DFT results

Crystal  Space group  Case  Functional  Remark  Energy of formation [eV]
ordered Hf0.5Ti0.5O2  #30  neutral Ti vacancy, 24-atom host supercell, chemical potentials taken from the elemental phases  MACE-MPA-0+D3(BJ) (machine-learned potential)  -  15.76
Mg4Au2Sn  #166  neutral Mg-on-Au antisite defect, 28-atom host supercell, chemical potentials taken from the elemental phases  optB88-vdW  doubtful: it includes the strain energy of another functional's geometry  1.76
NaMo6Se8  R-3  neutral Se vacancy (next to 4 Mo), 30-atom cell, from the pure elements  GGA-PBEsol  -  3.17
Zr4RuPd  #123  neutral Pd-on-Ru antisite defect, 24-atom host supercell, chemical potentials taken from the elemental phases  HSE06  doubtful: it includes the strain energy of another functional's geometry  -0.04
YHfNi2Al4  #38  neutral Al-on-Hf antisite defect, 32-atom host supercell, chemical potentials taken from the elemental phases  LDA  doubtful: it includes the strain energy of another functional's geometry  1.11
Ti4SiC2Sb  #187  neutral Sb vacancy, 32-atom host supercell, chemical potentials taken from the elemental phases  r²SCAN  doubtful  0.55
Bi5SbS3Te6  -  neutral S vacancy (site 1 of 3) in a sheet, 30-atom host supercell, chemical potentials taken from the elemental phases  r²SCAN+D3(BJ)-ATM  doubtful: it includes the strain energy of another functional's geometry  1.68
Mn5Co6Ge  #71  neutral Ge-on-Mn antisite defect (site 2 of 3), 24-atom host supercell, chemical potentials taken from the elemental phases  GGA-PBEsol  -  -0.69
Ga6PAs2Sb3  #156  neutral H interstitial, 36-atom host supercell, chemical potentials taken from the elemental phases  r²SCAN  -  1.47
Sc4Al3N7  Cm  neutral N vacancy (site 5 of 7), 42-atom cell, from the pure elements  GGA-PBEsol  -  3.71
TiIrRhGa  #119  neutral Rh-on-Ti antisite defect, 32-atom host supercell, chemical potentials taken from the elemental phases  r²SCAN+SOC  doubtful: it includes the strain energy of another functional's geometry  2.40
YRh6Si4  #187  neutral Si vacancy (9-fold site), 33-atom host supercell, chemical potentials taken from the elemental phases  GGA-PBEsol  -  4.67